With r2SCAN+rVV10, we obtain for MoO2Cl2 adsorbed on a full inhibitor layer of phenol (bound by phenol → C6H5O* + ½ H2; 2.6 per nm²), less one molecule per cell, on bare Mo(110) surface (surface cell area 1.54 nm²) a minimum O(molecule)–Mo(surface) distance of 1.96 Å, a minimum adsorbate–surface Mo–Mo distance of 2.57 Å, a precursor Mo height relative to the top of the undisturbed layer (highest heavy atom) of -0.2 Å and a total Bader charge of the adsorbed molecule of -1.92 e.